DFT results

When a single Pt atom adsorbed on the Au(111) surface at a biaxial tensile strain of 3% is calculated with r2SCAN+rVV10, the nearest-neighbour distance to Au at the saddle point for the most facile hop is 2.54 Å, the transition-state height above the clean surface's topmost atom, for the lowest-barrier hop is 1.62 Å, the q_Bader at the saddle point of the easiest hop is -0.16 e and the adatom local spin magnetic moment, magnitude, by Hirshfeld analysis at the saddle of the minimum-barrier hop is 0.00 μ_B.